DFT results

Lu₂TeO₆ (lutetium tellurate) (P4₂/mnm, tetragonal)
functional: DFT-r2SCAN
volume: 13.0 Å³ per atom

AgCuInGaTe4 (I-4)
functional: HSEsol
volume: 29.5 Å³ per atom

ordered Bi₂Te₂.₅Se₀.₅ (C2/m, monoclinic)
functional: r2SCAN+rVV10
volume: 35.0 Å³ per atom

Na₆MgCl₈ Suzuki phase
functional: DFT-r2SCAN
volume: 23.1 Å³ per atom

YNi₅Zn₇ (Imm2, orthorhombic)
functional: DFT-r2SCAN
volume: 13.4 Å³ per atom

BaAu₃Zn₂ (P6/mmm, hexagonal)
functional: DFT-r2SCAN
volume: 21.2 Å³ per atom

MgCd₂Te₃ (Cc, monoclinic)
functional: r2SCAN+rVV10
volume: 34.2 Å³ per atom

NaPd₄Tl₆ (I4̄2m, tetragonal)
functional: DFT-r2SCAN
volume: 23.8 Å³ per atom

IrTe6I3 (R-3c)
functional: HSE06+D3
volume: 31.7 Å³ per atom

Pd₂Sn (Pnma, orthorhombic)
functional: DFT-r2SCAN
volume: 16.8 Å³ per atom

AlCr₄S₈ (F4̄3m, cubic)
functional: DFT-r2SCAN
volume: 18.5 Å³ per atom

HfTi3N2 (Amm2)
functional: DFT-r2SCAN
volume: 13.1 Å³ per atom